Calculated properties

| Compound | Space group | System | Functional | Remark | Result | experiment |
|---|---|---|---|---|---|---|
| BaCsSb4 | No. 6 | - | revPBE+D3(BJ) | - | volume 38.1 Å³/atom | - |
| ThFe2 | Fd-3m | at 9 GPa | r2SCAN+rVV10 | - | density of states within about 0.2 eV of the Fermi level 1.035 states/eV per atom; spin polarisation near the Fermi level -48.33 %; largest spin moment on one atom 2.289 μB | - |
| Ba2CdGeO5 | No. 25 | at a pressure of 6 GPa | MACE-MPA-0 (machine-learned potential) | - | volume 16.3 Å³/atom | - |
| Cd3Hg2Te5 | R3m | at 0.5 GPa | r²SCAN | - | volume 35.0 Å³/atom | - |
| HfNbO4 | No. 115 | at a pressure of 15 GPa | PBEsol | - | lattice constant a 3.483 Å; lattice constant c 4.893 Å; density 9.382 g/cm³; mean distance to the nearest neighbour 2.050 Å; shortest distance from Hf to its first shell of neighbours 2.059 Å; longest distance from Hf to its first shell of neighbours 2.225 Å | - |
| AsClMn2 | No. 99 | +2.4% biaxial strain parallel to (001) | PBE | - | largest spin moment on one atom 4.161 μB | - |
| NbTe4W | No. 11 | - | LDA | - | density of states within about 0.4 eV of the Fermi level 0.408 states/eV per atom | - |
| TaVRe | Imma | - | PBEsol | - | energy of formation -0.27 eV/atom | - |
| AlBP2 | No. 156 | - | PBEsol | - | calculated band gap 0.29 eV | - |
| Ge3Si7 | No. 8 | +2% biaxial strain parallel to (100) | LDA | - | calculated band gap 0.27 eV | Si0.70Ge0.30 (alloy, amorphous): optical gap 1.5 eV (film, hydrogenated amorphous alloy) |
| In2SeTe | - | 2D sheet, biaxially strained in plane by -1% | HSE06 | - | calculated band gap 2.11 eV | - |
| S2Ti | - | 2D sheet | PBEsol | - | lowest optical phonon at the zone centre (negative if imaginary) 178.6 cm⁻¹ | - |
| CaO2Sr | No. 166 | at a pressure of 2 GPa | CHGNet 0.3.0 (machine-learned potential) | without LO-TO splitting | top optical phonon 422 cm-1 | - |
| KLaO6Zr2 | No. 25 | - | MACE-MPA-0 (machine-learned potential) | - | volume 14.8 Å³/atom | - |
| TaNbC2 | P-6 | - | r2SCAN+rVV10 | - | density of states within about 0.4 eV of the Fermi level 0.530 states/eV per atom | - |
| SeTeW | No. 186 | +2% uniaxial deformation along [11-20] | optB88-vdW | - | hole mass (harmonic mean over directions) 0.903 m_e; energy relative to the unstrained cell 3.976 meV/atom; uniaxial stress, positive in tension 2.595 GPa | - |
| As4GaIn4Sb | No. 119 | - | PET-OMAD-S (machine-learned potential) | - | bulk modulus 52 GPa | - |
| Ge2SbV | No. 156 | at a pressure of 4 GPa | r2SCAN+D3(BJ) | - | density of states within about 0.4 eV of the Fermi level 0.587 states/eV per atom | - |
| cubic Cs3Sb | No. 225 | +2.4% uniaxial deformation along [110] | LDA | - | mean electron mass 0.15 m_e | - |
| In | P6/mmm | - | PBE | - | density of states within about 0.2 eV of the Fermi level 0.589 states/eV per atom; mean Fermi velocity 12.80 10⁵ m/s | - |
| CaO3W | No. 221 | at a pressure of 4 GPa | r²SCAN | - | volume 12.1 Å³/atom | - |
| W2SiGe | C2/m | - | optB88-vdW | - | calculated band gap 0.00 eV | - |
| ZrV | Cmmm | - | r²SCAN | doubtful | shear modulus (Hill average) 25.51 GPa; Young's modulus (Hill average) 70.10 GPa; Poisson's ratio (Hill average) 0.374; longitudinal speed of sound in a polycrystal 4.505 km/s; transverse speed of sound in a polycrystal 2.021 km/s; elastic Debye temperature 254.8 K | - |
| AgNa7O4 | No. 166 | - | HSE06+D3(BJ) | - | calculated band gap 2.07 eV | - |